Computed values

According to rev-vdW-DF2, the reaction N2H4* → 2 NH2* on Mo/N-terminated β-Mo2N(001) (remark: this method missed its lab check) has an activation barrier from the adsorbed reactant of 0.25 eV and an energy of the transition state relative to the gas-phase reactant of -1.56 eV.
At the rev-vdW-DF2 level, *CH2OH → *HCHO + *H on the Al/Ni-terminated NiAl(110) facet (remark: this method missed its lab check) shows an activation barrier from the adsorbed reactant of 0.51 eV.
At the optB88-vdW//rev-vdW-DF2 level, the reaction HN(CH3)2* → N(CH3)2* + H* on Si-terminated tetragonal MoSi2(112) precovered with 2.4 N(CH3)2 per nm² (lateral cell area: 1.24 nm²) (remark: the same calculation in rev-vdW-DF2 missed its lab check on clean surfaces' barriers) shows an activation barrier from the adsorbed reactant of 1.09 eV, a reverse activation barrier from the separately adsorbed products of 1.36 eV and an energy of the transition state less that on the clean surface, both relative to the gas of 0.16 eV.
According to optB88-vdW//rev-vdW-DF2, the dissociation step *C2H5 → *CH3 + *CH2 on the (100) facet of CoSi terminated by both Co and Si (remark: the same calculation in rev-vdW-DF2 missed its lab check) has an activation barrier from the adsorbed reactant of 1.33 eV.
According to optB88-vdW//rev-vdW-DF2, dissociation of adsorbed CH2C(C)N into CH2CC* and N* on Al-terminated Al3Ta(110) (remark: the same calculation in rev-vdW-DF2 missed its lab check) has an activation barrier from the adsorbed reactant of 1.30 eV.
At the RPBE//rev-vdW-DF2 level, the reaction Ru(CH3CH(CH2)CH3)Cl3* → Ru(CH3C(CH2)CH3)Cl3* + H* on Al-terminated RuAl(100) (remark: the barrier may be too low, as DFT didn't follow the whole path) shows an activation barrier from the adsorbed reactant of 0.49 eV.
At the optB88-vdW//rev-vdW-DF2 level, *CNH → *CN + *H on the Al/Ir-terminated IrAl(110) facet (remark: the same calculation in rev-vdW-DF2 missed its lab check) shows an activation barrier from the adsorbed reactant of 0.98 eV.
At the r2SCAN+rVV10//rev-vdW-DF2 level, the reaction Al(CH3CH(CH2)CH3)2(hfac)* → Al(CH3CH(CH2)CH3)(hfac)* + CH3CH(CH2)CH3* on Al-terminated θ-CuAl2(001) (hfac: hexafluoroacetylacetonate) (remark: the same calculation in rev-vdW-DF2 missed its lab check; further bonds break past the saddle) shows an activation barrier from the adsorbed reactant of 0.52 eV and an energy of the transition state relative to the gas-phase reactant of -2.24 eV.
According to RPBE//rev-vdW-DF2, the reaction SiF2(CH3)2* → SiF2CH3* + CH3* on W(110) (remark: the saddle is mainly another motion than the bond's breaking; the reactant is unbound in this method, so this means little) has an activation barrier from the adsorbed reactant of 1.11 eV.
At the r2SCAN+rVV10//rev-vdW-DF2 level, the surface reaction Cu(C2H5)_ads → Cu(C2H4)_ads + H_ads on single-crystal Cu(111) (remark: the same calculation in rev-vdW-DF2 missed its lab check; the barrier may be too low, as DFT didn't follow the whole path) shows an activation barrier from the adsorbed reactant of 0.75 eV.
According to r2SCAN+rVV10//rev-vdW-DF2, the step NiO(L)* → Ni(L)* + O* on Ni(111) (L = N,N'-dimethylacetamidinate) (Me-amd: N,N'-dimethylacetamidinate) (remark: the same calculation in rev-vdW-DF2 missed its lab check) has an activation barrier from the adsorbed reactant of 0.42 eV.
At the r2SCAN+rVV10//rev-vdW-DF2 level, RuO4(ads) → RuO3(ads) + O(ads) on Ru(0001) at a NH precoverage of 7.9 nm⁻² (lateral cell area: 1.02 nm²) (remark: the same calculation in rev-vdW-DF2 missed its lab check on clean surfaces' barriers; the layer rearranges into a higher form than its reference, and a lower one may exist; an adsorbed state may be short-lived) shows an activation barrier from the adsorbed reactant of 0.14 eV.
At the r2SCAN+rVV10//rev-vdW-DF2 level, the cleavage reaction N2H4(a) → 2 NH2(a) on the NH-covered Ir(111) facet (7.8 NH per square nanometre) (lateral cell area: 1.03 nm²) (remark: the same calculation in rev-vdW-DF2 missed its lab check on clean surfaces' barriers; the layer rearranges into a higher form than its reference, and a lower one may exist; the barrier may be too high, as the path starts above the reactants' lowest state) shows an activation barrier from the adsorbed reactant of 0.60 eV.
According to r2SCAN+rVV10//rev-vdW-DF2, the reaction SiI2OC(CH3)(CHC(CH3)(O))* → acac* + SiI2* on Ni/Si-terminated NiSi(111) (acac: acetylacetonate) (remark: the same calculation in rev-vdW-DF2 missed its lab check) has an activation barrier from the adsorbed reactant of 0.95 eV.
At the optB88-vdW//rev-vdW-DF2 level, the reaction TaH2Cp2* → TaHCp2* + H* on Si-terminated TaSi2(10-12) (remark: the same calculation in rev-vdW-DF2 missed its lab check; the barrier may be too low, as DFT didn't follow the whole path; the barrier may be far too high, as the path may not begin at the reactant's lowest pose) shows an activation barrier from the adsorbed reactant of 0.83 eV.
At the optB88-vdW//rev-vdW-DF2 level, the reaction CH3CH(CH)NC(CH3)NCH(CH3)CH3* → CH3CH(CH)NC(CH3)NCH(CH2)CH3* + H* on Co(0001) (remark: the same calculation in rev-vdW-DF2 missed its lab check) shows an activation barrier from the adsorbed reactant of 0.82 eV.
At the optB88-vdW//rev-vdW-DF2 level, SiH2F* dissociation to SiHF* + H* on Si-terminated RhSi(011), a MnP-type structure indexed with b < a < c (remark: the same calculation in rev-vdW-DF2 missed its lab check; the saddle is mainly another motion than the bond's breaking) shows an activation barrier from the adsorbed reactant of 0.18 eV.
At the RPBE//rev-vdW-DF2 level, the formation of Rh* and CH2CHCH2* from Rh(CH2CHCH2)* on Rh(111) precovered with 11.9 × 10¹⁴ O atoms/cm² (lateral cell area: 1.01 nm²) (remark: the layer rearranges into a higher form than its reference, and a lower one may exist; the barrier may be too high, as the path starts above the reactants' lowest state) shows an activation barrier from the adsorbed reactant of 2.29 eV and a reverse activation barrier from the separately adsorbed products of 1.08 eV.
According to optB88-vdW//rev-vdW-DF2, CH2CCHCH* ⟶ CH2CCHC* + H* at the Si-terminated (011) facet of PtSi (lattice constants b < a < c) (remark: the same calculation in rev-vdW-DF2 missed its lab check) has an activation barrier from the adsorbed reactant of 2.39 eV.
At the rev-vdW-DF2 level, the splitting of surface-bound Si2H6 into 2 surface-bound SiH3 fragments on molybdenum(110) with a pre-existing oxygen coverage of 8.0 atoms per nm² (lateral cell area: 1.12 nm²) (remark: this method missed its lab check on clean surfaces' barriers; the layer rearranges into a higher form than its reference, and a lower one may exist; an adsorbate has partly split; an adsorbed state may be short-lived; it may split as it lands) shows an activation barrier from the adsorbed reactant of 0.55 eV.
At the r2SCAN+rVV10//rev-vdW-DF2 level, the reaction Ti(N(CH3)2)2NCl* → Ti(N(CH3)2)2N* + Cl* on N/Ti-terminated TiN(100) (remark: the same calculation in rev-vdW-DF2 missed its lab check) shows an activation barrier from the adsorbed reactant of 0.95 eV.
At the RPBE//rev-vdW-DF2 level, dissociation of adsorbed SiClF into SiCl* and F* on Si-terminated NbSi2(10-12) (remark: the surface itself rearranges) shows an activation barrier from the adsorbed reactant of 0.61 eV.
At the r2SCAN+rVV10//rev-vdW-DF2 level, dissociation of adsorbed AlClI into AlCl* and I* on Al-terminated Al3Ti(110) (remark: the same calculation in rev-vdW-DF2 missed its lab check; the top lies below the separated reactants or products) shows an activation barrier from the adsorbed reactant of 0.21 eV.
At the RPBE//rev-vdW-DF2 level, the reaction Ni(CH2CHCH2)2* → Ni(CH2CHCH2)(CH2CCH2)* + H* on Ni-terminated δ-Ni2Si(100) (axes b < a < c) shows an activation barrier from the adsorbed reactant of 0.94 eV and an energy of the transition state relative to the gas-phase reactant of -0.24 eV.
At the optB88-vdW//rev-vdW-DF2 level, the surface reaction CH3CH2CH2CH2_ads → CH3CH2CH2CH_ads + H_ads on single-crystal Pt(111) (remark: the same calculation in rev-vdW-DF2 missed its lab check) shows an activation barrier from the adsorbed reactant of 0.84 eV.
At the rev-vdW-DF2 level, SiClCH2CHCH2* ⟶ SiCH2CHCH2* + Cl* at the Si-terminated (011) facet of IrSi (lattice constants b < a < c) (remark: this method missed its lab check; the saddle has no imaginary mode on a rigid slab) shows an activation barrier from the adsorbed reactant of 0.42 eV.
At the RPBE//rev-vdW-DF2 level, the reaction Ru(C6H6)* → Ru(cyclo[CCHCHCHCHCH])* + H* on Ru/Si-terminated CsCl-type RuSi(110) shows an activation barrier from the adsorbed reactant of 2.01 eV.
At the r2SCAN+rVV10//rev-vdW-DF2 level, BO* → B* + O* on Al-terminated γ-TiAl(110) (remark: the same calculation in rev-vdW-DF2 missed its lab check; the slab's lower magnetic state isn't used) shows an activation barrier from the adsorbed reactant of 0.97 eV.
At the r2SCAN+rVV10//rev-vdW-DF2 level, *CH3OH → *CH2OH + *H on the Al/Sc-terminated Al3Sc(111) facet (remark: the same calculation in rev-vdW-DF2 missed its lab check) shows an activation barrier from the adsorbed reactant of 1.57 eV and an energy of the transition state relative to the gas-phase reactant of 0.59 eV.
At the r2SCAN+rVV10//rev-vdW-DF2 level, the reaction Ta(CH3O)3N* → Ta(CH3O)2N* + CH3O* on N-terminated ε-TaN(10-11) (remark: the same calculation in rev-vdW-DF2 missed its lab check) shows an activation barrier from the adsorbed reactant of 0.47 eV.